DFT results

formula & symmetry & theory & remark & energy relative to the Pmm2 ordering [meV/atom] \\
\hline
MgZnHg2SeTe3 & Amm2 & vdW-DF2 & doubtful: it includes the strain energy of another functional's geometry & 4.744 \\